[r2SCAN] Cl at the bcc W Σ17 (530)[001] symmetric tilt grain boundary, most stable solute configuration, Γ = 1/0.88 atoms/nm²: shortest Cl-W distance from the solute = 2.37 Å, Bader charge of the Cl solute = -0.85 e, Voronoi volume of the Cl solute = 16.8 Å³